First-principles data

PBEsol on HSE06 geometries gives Mg on Hf's site next to interstitial H in monoclinic HfO2 (P21/c) (charge 0, spin 1/2, about C1 symmetry, nucleus: Hf with 7 O at 2.04 to 2.27 Å, 2.1 Å from the atom with the most spin) (remark: this charge is never the stable one) a spin density integrated over the atom's Voronoi cell of -0.007 electrons.
DD-PBE0 on HSE06 geometries gives Tc in an interstitial position in diamond cubic silicon (Fd-3m) (charge 0, spin 1/2, about D2d symmetry, nucleus: Si with 4 Si at 2.33 to 2.36 Å, 4.78 Å from the atom with the most spin, mean of 4 alike) (remark: sensitive to the k-mesh) a spin density integrated over the atom's Voronoi cell of 0.005 electrons.
PBEsol on HSE06 geometries gives a defect pair of a B-on-Si substitution and a Sn-on-Si substitution in α-quartz silicon dioxide (charge 0, spin 1/2, about C1 symmetry, nucleus: Si with 4 O at 1.60 to 1.62 Å, 3.44 Å from the atom with the most spin) a spin density integrated over the atom's Voronoi cell of 0.000 electrons.
r2SCAN on HSE06 geometries predicts that a defect pair of a P-on-Si substitution and a missing Si atom in 4H-silicon carbide (4H polytype, charge -2, spin 1/2, on the hexagonal site of Si and the quasi-cubic site of Si, about C1 symmetry, nucleus: Si with 4 C at 1.83 to 1.90 Å, 1.83 Å from the atom with the most spin) has a spin density integrated over the atom's Voronoi cell of 0.003 electrons.